First-principles data

When B at the C position (B_C) in V2CN [P4/mmm, no. 123] (x_B = 25%) is calculated with rSCAN, the density of states within about 0.4 eV of the Fermi level is 0.575 states/eV per atom.

When a neutral C monovacancy (VC) (site 1 of 2) in Hf6ZrTiC2N6 [Pm, no. 6] (32-atom supercell, referenced to the pure elements) is calculated with r2SCAN meta-GGA (remark: doubtful: it includes the strain energy of another functional's geometry), the formation energy is 2.44 eV.

When N substituting for C in SiC [Imm2] (under +2.25% of biaxial strain in the (110) plane, 6.25% N) is calculated with DFT (PBE) (remark: doubtful), the net spin moment of the cell is 0.089 μB and the largest spin moment on one atom is 0.003 μB.

When Zn at the Li position (ZnLi) in RbLi2H3 (rubidium lithium hydride) [P-3m1, no. 164] (sublattice concentration 1/8) is calculated with SCAN (remark: doubtful: it includes the strain energy of another functional's geometry), the substitution energy is 2.13 eV.

When InSbSeTe2 [R3m, no. 160] is calculated with DFT-LDA (remark: doubtful: it includes the strain energy of another functional's geometry), the formation energy is -0.26 eV/atom.

We ran DFT (PBE) on a (1 0 0) slab of SrCu2Ge2 (strontium copper germanide) [I4/mmm, no. 139] (film thickness 4.2 Å) (remark: doubtful: it includes the strain energy of another functional's geometry) and found that its surface energy is 0.88 J/m2.

When a neutral Ga monovacancy (VGa) (site 2 of 2) in InGa5As6 (indium gallium arsenide) [P31m, no. 157] (cell size N_atoms = 36) is calculated with DFT (PBEsol), the mean outward shift of the defect site's first shell of neighbours is -0.306 Å and the largest shift of a host atom is 0.326 Å.

We ran DFT (PBE) on Li4Ge2Se5S [P1, no. 1] and found that its density is 3.498 g/cm³, its mean distance to the nearest neighbour is 2.409 Å, its lattice constant a is 6.731 Å, its lattice constant b is 6.912 Å, its lattice constant c is 7.195 Å and its mean distance from S to its 4 nearest neighbours is 2.487 Å.